Computed values

Compound  Case  Functional  Remark  O–Si bond length [Å]  O–O bond length to the adsorbate [Å]
silanol-terminated SiO₂ (α-cristobalite, (101) face) with 4.9 single ≡Si–OH sites per nm²  surface O atom (bonded to Si, and to O of the adsorbate; 2.3 Å below the adsorbate-free surface's top heavy atom) beside adsorbed atomic O, adsorbed at a surface density of 0.61 × 10¹⁴ per cm²  r2SCAN+rVV10  at best metastable, as a reacted form is lower; a bond of the surface opens  1.65  1.49